Computed values

Crystal & Symmetry & System & Functional & Density of states within about 0.4 eV of the Fermi level [states/eV per atom] \\
\hline
rhombohedral Bi2 Ge1 Se4 & R$\bar{3}$m & neutral $\mathrm{Ge_{Bi}}$, under +0.8% of biaxial strain in the (0001) plane (on the ordered crystal's own axes), 28-atom cell & optB88-vdW & 0.419 \\